First-principles data

When Cu2ZnSnSe4 (I-42m) is calculated with LC-ωPBE, the calculated ε(lowest unoccupied) − ε(highest occupied) is 5.453 eV.